Simulation summary

## CaRh2O6 (space group P-31m)
r²SCAN results
computed minimum direct band gap: 0.31 eV

## As4 Ba1 Mg5 (space group P-3m1)
HSE results
computed minimum direct band gap: 1.75 eV
computed E_gap with SO coupling: 1.34 eV